Simulation summary

formula & space group & system & functional & average nearest-neighbor distance ⟨dNN⟩ [Å] & film thickness (nucleus to nucleus) [Å] & shortest interatomic distance [Å] \\
\hline
Ca2MgO3 & Immm & (001) surface, 19.5 Å film & hybrid DFT (HSE06) & 2.218 & 17.75 & 2.078 \\
Pd2Te3(10-10) slab & R-3 & slab thickness = 8.1 Å & DFT (r2SCAN) & 2.620 & 6.510 & 2.569 \\